{"formula": "reaction EtCpH* → (EtCp)* + H* on Si-terminated CoSi2(111)", "case": "EtCpH: 1-ethylcyclopentadiene", "xc": "r²SCAN+rVV10//rev-vdW-DF2", "remark": "the same calculation in rev-vdW-DF2 missed its lab check", "activation barrier from the adsorbed reactant [eV]": 0.94, "energy of the transition state relative to the gas-phase reactant [eV]": -0.54}
{"formula": "gaseous ScH2⁺", "case": "singlet, cation of: scandium dihydride", "xc": "ωB97X-D3(BJ)", "remark": "a ground state's spin is unsure", "Sc-H distance (center to ligand) [Å]": 1.722, "H-Sc-H angle [degrees]": 110}
{"formula": "Pca2₁ ZrO2 with 6.25% Si on the cation sites", "case": "(001) film, -1% epitaxial strain, one Zr30Si2O64 SQS supercell", "xc": "PBEsol", "remark": "not checked against measurements", "lattice constant a [Å]": 5.237, "lattice constant b [Å]": 4.988, "lattice constant c [Å]": 5.081}
{"formula": "oxygen-deficient, yttrium-doped ZrO2 in the polar Pca21 structure (compensating vacancies on 1.56% of O sites, dopants on 6.25% of cation sites and filling adjacent cation layers one by one along the c axis)", "case": "unclamped Zr30Y2O63 supercell, homogeneous polarization inversion that interconverts the polar and nonpolar layers", "xc": "r2SCAN", "remark": "the same calculation in r2SCAN+rVV10 missed its lab check; real films switch at far lower fields", "intrinsic coercive field from the path's steepest slope (forward) [MV/cm]": 5.2, "intrinsic coercive field from the path's steepest slope (backward) [MV/cm]": 5.7}
{"formula": "gas-phase dissociative electron attachment e⁻ + Ti(OEt)2 → Ti(OEt)⁻ + OEt", "xc": "B2GP-PLYP-D3(BJ)//ωB97X-D3(BJ)", "remark": "not checked against measurements; a structure keeps a stray imaginary mode", "thermochemical threshold energy at 0 K [eV]": 4.39}
{"formula": "gas-phase electron-impact dissociative ionization TiH2 + e⁻ → H⁺ + TiH + 2e⁻", "xc": "PBE0-D3(BJ)//ωB97X-D3(BJ)", "remark": "not checked against measurements", "thermochemical threshold energy at 0 K [eV]": 16.18}
{"formula": "ZrO2", "sg": "Pca21", "case": "interstitial Al", "xc": "r²SCAN with HSE06 band edges", "remark": "a lower state may be missing; a charge may not be stable; the host's gap may be too narrow; the carriers probably lie mostly on the host's atoms", "transition level above valence band (+1/0) [eV]": 4.64, "transition level below conduction band (+1/0) [eV]": 0.85, "transition level above valence band (0/-1) [eV]": 4.70, "transition level below conduction band (0/-1) [eV]": 0.80}
{"formula": "copper dialuminide", "sg": "I4/mcm", "case": "random distribution of copper vacancies, concentration 9% on the copper sublattice, 2.9 per 100 sites overall", "xc": "r²SCAN on PBEsol geometries", "density of states at the Fermi level [states/(eV atom)]": 0.33}
{"formula": "CH2CNCH2 adsorbed on Al/Rh-terminated RhAl(110)", "xc": "r²SCAN+rVV10//rev-vdW-DF2", "remark": "the same calculation in rev-vdW-DF2 missed its lab check", "formation energy (against CH4(g), NH3(g) and H2(g)) [eV]": 4.17}
{"formula": "Σ21 (111) twist grain boundary in diamond-cubic Ge", "xc": "PBEsol", "remark": "not checked against measurements", "work of separation [J/m²]": 1.76}
{"formula": "bare Ru(0001) surface", "case": "reaction Hf(NMe2)4 → C8H23HfN4* + H* (by C-H scission; Hf(NMe2)4 = tetrakis(dimethylamido)hafnium) at a full inhibitor layer of C6H6 (bound by C6H6 → C6H6*; 2.5 per nm²), less one molecule per cell,, surface cell area 1.57 nm²", "xc": "r²SCAN+rVV10", "remark": "not checked against measurements; an unconfirmed saddle; the inhibitors move aside, over an unknown barrier", "transition-state energy (relative to the separated reactants) [eV]": -0.36, "activation barrier (from the adsorbed state) [eV]": 0.73, "shift of the transition-state energy by the inhibitor (inhibited less uninhibited surface, each at its best site) [eV]": 3.21}
{"formula": "cobalt adatom layer on the CoAl(110) surface exposing both aluminum and cobalt", "case": "supercell area of 0.91 nm²", "xc": "RPBE//rev-vdW-DF2", "remark": "not checked against measurements; may include the slab's own magnetism; the program warned about an electronic state", "mean formation energy per adsorbate (1.1 per nm², against Co(s)) [eV]": 0.70}
{"formula": "antipolar orthorhombic Pbca Hf0.5Zr0.5O2 with a gadolinium cation fraction of 6.25% and a compensating oxygen-vacancy concentration of 1.56% of O sites", "case": "epitaxially strained to the (001) plane of the polar phase at +1% biaxial strain, in its own lowest-energy orientation, single Hf15Zr15Gd2O63 SQS", "xc": "r2SCAN", "remark": "not checked against measurements", "energy relative to the polar Pca21 film [meV per formula unit]": -10.8}
{"formula": "underdense amorphous InGaZnO4 of density 4.75 g/cm³", "case": "O atom (neighbours In at 2.09 Å (which has 5 O), In at 2.14 Å (5 O), In at 2.22 Å (5 O), In at 2.32 Å (5 O); 2.66 Å from the defect) at an O vacancy (charge +2; the missing O was bonded to 3 In; nearest metals In at 2.3 Å, In at 2.5 Å, In at 2.7 Å, Ga at 3.2 Å and Ga at 3.6 Å)", "xc": "r2SCAN", "remark": "such values missed their lab check; a learned potential made the glass", "quadrupole coupling C_Q of ¹⁷O [MHz]": -3.13, "field-gradient asymmetry η": 0.57}
{"formula": "interstitial H in amorphous In-Zn oxide (In:Zn = 1:1)", "case": "mean over samples", "xc": "HISS", "remark": "a learned potential made the glass; the activation energy is too high, to judge by measurements", "long-range migration barrier from the deepest site (charge +1) [eV]": 1.33}
{"formula": "4H-silicon carbide", "sg": "P63mc", "case": "N_i–H_i center, 4H polytype, charge +1, Cs symmetry, local vibrational mode: the 3rd highest of 5, mainly a stretch of C-N", "xc": "r2SCAN", "isotope shift of the harmonic wavenumber (¹⁵N in place of ¹⁴N at the defect's N) [cm-1]": -21.4, "isotope shift of the harmonic wavenumber (¹³C in place of ¹²C at a C 1.09 Å from the defect's H) [cm-1]": -27.6}
{"formula": "hexagonal La2O3", "sg": "P-3m1", "case": "Mn on La's site, net spin 3 μB at charge +1 and 4 μB at charge 0, in a metastable form at charge +1", "xc": "r2SCAN", "remark": "one charge is never the lowest (negative U); may be a broken-symmetry spin state; one vibration describes it poorly; from an extrapolated curve; such values missed their lab check", "Huang Rhys factor (charge +1, from the geometry of charge 0)": 42}
{"formula": "gas-phase reaction BCl2(NC4H8) → BCl2 + NC4H8", "case": "NC4H8: pyrrolidino", "xc": "ωB97M(2)//PBE0-D3(BJ)", "remark": "not checked against measurements", "bond dissociation enthalpy at 298 K [kJ/mol]": 533.8}
{"formula": "gas-phase dissociative electron attachment e⁻ + 2-C5F8 → CF3CFCCCF3⁻ + F", "case": "parent molecule: octafluoro-2-pentyne", "xc": "B2GP-PLYP-D3(BJ)//ωB97X-D3(BJ)", "remark": "not checked against measurements", "thermochemical threshold energy at 0 K [eV]": 1.56}
{"formula": "amorphous In-Ga-Zn-O (In:Ga:Zn = 5:1:3)", "case": "O atom (neighbours In at 2.07 Å (which has 6 O), Zn at 2.15 Å (5 O), In at 2.23 Å (6 O), In at 2.34 Å (6 O)), pristine, quenched model 2, 1 eV broadening, energies calibrated against the measured ZnO peak", "xc": "r²SCAN with a full core hole", "remark": "not checked against measurements; a learned potential made the glass", "peak cross-section of the O K-edge absorption (1st of 3 peaks) [Mb]": 0.95, "peak cross-section of the O K-edge absorption (2nd of 3 peaks) [Mb]": 0.66, "peak cross-section of the O K-edge absorption (3rd of 3 peaks) [Mb]": 0.68}
{"formula": "antipolar orthorhombic Pbca ZrO2 with a scandium cation fraction of 12.5% and a compensating oxygen-vacancy concentration of 3.12% of O sites", "case": "zero stress, one Zr28Sc4O62 special quasirandom structure (SQS)", "xc": "HSE06 on r²SCAN+rVV10 geometries", "remark": "not checked against measurements", "computed band gap (counting any defect levels) [eV]": 5.22}
{"formula": "lone copper adatom at a B step on Cu(111) whose edge has titanium in every second site", "xc": "transition-state theory on r²SCAN+rVV10 with PBEsol's prefactor", "remark": "this method missed its lab check on barriers; the slab's magnetism may be an artefact; the added element's arrangement is assumed; the prefactor is assumed, and may be tenfold off; only a scale, as the barrier is under 3 kT", "rate per path of descending the step by exchange (25 °C) [s⁻¹]": 2.2e+11, "rate per path of descending the step by exchange (100 °C) [s⁻¹]": 3.4e+11, "rate per path of descending the step by exchange (250 °C) [s⁻¹]": 5.8e+11, "rate per path of descending the step by exchange (400 °C) [s⁻¹]": 7.7e+11}
{"formula": "nickel", "sg": "Fm-3m", "case": "atomic sulfur adsorbed on the (111) surface, step-bound S* with 1 Ni(foot), 2 Ni(edge) and 2 Ni(terrace) as bonded neighbors, 1 S* per 7.3 Å of close-packed B step (triangular microfacet), unreconstructed vicinal (332), 11.3 Å terraces", "xc": "PBEsol", "height above the unrelaxed step edge [Å]": -0.26, "offset from the unrelaxed step edge towards the lower terrace [Å]": 1.86, "shortest S-Ni distance [Å]": 2.18}
{"formula": "amorphous InGaO_x (In/Ga = 1/1)", "case": "O atom (bonded to 1 In and 2 Ga at 1.83 to 2.15 Å), pristine, quenched model 1", "xc": "HSE06 on r²SCAN geometries", "remark": "such values missed their lab check; a learned potential made the glass", "quadrupole coupling C_Q of ¹⁷O [MHz]": 5.79}
{"formula": "gaseous Fe(CO)2", "case": "name: dicarbonyliron", "xc": "ωB97M-V//ωB97X-D3(BJ)", "remark": "a ground state's spin is unsure; spin-contaminated", "change in the anion's energy on relaxing from the neutral's geometry [eV]": -0.11}
{"formula": "bare W(110) surface", "case": "reaction Hf(NMe2)4 → C8H23HfN4* + H* (by C-H scission; Hf(NMe2)4 = tetrakis(dimethylamido)hafnium) at a full inhibitor layer of diethyl sulfide (bound by Et2S → C2H5S* + C2H5*; 2.7 per nm²), less one molecule per cell,, surface cell area 1.48 nm²", "xc": "rev-vdW-DF2//r²SCAN+rVV10", "remark": "not checked against measurements; the inhibitors move aside, over an unknown barrier", "reaction energy (from the separated reactants to the adsorbed products) [eV]": -0.95}
{"formula": "wurtzite AlN alloyed with Mg and Ti at 8.33% and 8.33% of the cation sites, respectively", "case": "(0001) film, 0% biaxial strain, one Al40Mg4Ti4N48 SQS, single-domain", "xc": "r²SCAN+rVV10", "remark": "not checked against measurements", "elastic constant C11 [GPa]": 368, "elastic constant C12 [GPa]": 142, "elastic constant C13 [GPa]": 116, "elastic constant C33 [GPa]": 312, "elastic constant C44 [GPa]": 112}
{"formula": "amorphous SiO2 surface with an OH density of 4.1 nm⁻²", "case": "reaction [C6H6N]* + MoO2Cl2 → Cl* + [C6H6N]MoO2Cl at a full inhibitor layer of aniline (bound by aniline + OH* → C6H6N* + H2O; 3.4 per nm²), less one molecule per cell,, surface cell area 1.45 nm², p = 10 Pa", "xc": "transition-state theory on optB88-vdW//r²SCAN+rVV10", "remark": "not checked against measurements; one patch of a glass that a learned potential made; the slab has a lower form; with estimated vibrations", "log10 of the rate constant of the reaction from the adsorbed state in s⁻¹ (400 °C)": 1.4}
{"formula": "Ga_i in CDO (SiCOH), CH3/Si = 2/3", "case": "charge 0 e, most stable site in each amorphous cell, cell-averaged", "xc": "r2SCAN", "remark": "not checked against measurements; the glass is a bond-switching model", "solution energy (against bulk Ga) [eV]": 2.59, "solution energy (against a free Ga atom) [eV]": -0.25}
{"formula": "gas-phase electron-impact dissociative ionization InCl(NH2)2 + e⁻ → Cl⁺ + In(NH2)2 + 2e⁻", "xc": "CCSD(T)//ωB97X-D3(BJ)", "remark": "not checked against measurements", "thermochemical threshold energy at 0 K [eV]": 16.96}
{"formula": "iridium", "sg": "Fm-3m", "case": "unsupported nanowire of diameter 0.97 nm with its axis along [110], made, periodic cell containing 14 atoms", "xc": "r2SCAN", "remark": "not checked against measurements; magnetic here, unlike the bulk, perhaps spuriously", "excess energy over the bulk crystal (0 K) [eV/atom]": 1.117, "excess energy per nominal surface area (0 K) [J/m²]": 3.03}
{"formula": "O vacancy that has trapped two H in amorphous In–Ga–Zn oxide of composition In:Ga:Zn = 2:1:3", "case": "averaged across sites", "xc": "r2SCAN", "remark": "a learned potential made the glass; not checked against measurements", "lowest single-hop barrier (charge 0, H moves among the metals) [eV]": 0.65}